First-principles data

## AuPt (P4/mmm)
PBE results
ΔH_mix from the Fm-3m end members Pt and Au: 83.97 meV per atom

## L12 Au3Pt (Pm-3m)
PBE results
remark: doubtful: it includes the strain energy of another functional's geometry
ΔH_mix from the Fm-3m end members Pt and Au: 39.98 meV per atom